{"formula": "Cd₄OS₃", "sg": "Pmn2₁, No. 31", "xc": "r²SCAN", "Cd–O nearest-neighbor distance [angstrom]": 2.21, "Cd–S nearest-neighbor distance [angstrom]": 2.52}
{"formula": "BaAlSiH", "sg": "P3m1, No. 156", "xc": "r²SCAN", "no": 3.584, "refractive index nc (E ∥ c)": 3.226}